Q: What does PBEsol give for NiPt5Fe2 (I4/mmm, No. 139) (-3.6% biaxial strain in (001), no Poisson relaxation)?
A: The lowest zone-center optical phonon frequency (negative if imaginary) is 71.90 cm-1.

Task: estimate the LDA result for Sc3As2S (P-3m1) (+3.6% biaxial strain in the (0001) plane).
Answer: lowest zone-center optical phonon frequency (negative if imaginary) 120.9 cm-1

Q: What does r2SCAN give for Cs2AuI (R-3m, No. 166)?
A: The lowest zone-center optical phonon frequency (negative if imaginary) is 40.06 cm-1.

Q: What does HSE06 give for Na3Mg2BiO6 (C2/m, No. 12)?
A: The lowest zone-center optical phonon frequency (negative if imaginary) is 150.5 cm-1.

Q: What does HSE06 give for L1₁-ordered PtCu (at a pressure of 9 GPa)?
A: The lowest zone-center optical phonon frequency (negative if imaginary) is 115.5 cm-1.

Q: What does PBEsol give for Co4HfNbSi4 (Cmmm) (+0.8% uniaxial strain along [100])?
A: The lowest zone-center optical phonon frequency (negative if imaginary) is 115.1 cm-1.

Q: What does HSE06 give for HfNbZnIn (P4mm, No. 99)?
A: The lowest zone-center optical phonon frequency (negative if imaginary) is 93.50 cm-1.

Q: What does PBEsol give for Co2Sn3Pb (Fmm2, No. 42)?
A: The lowest zone-center optical phonon frequency (negative if imaginary) is 91.49 cm-1.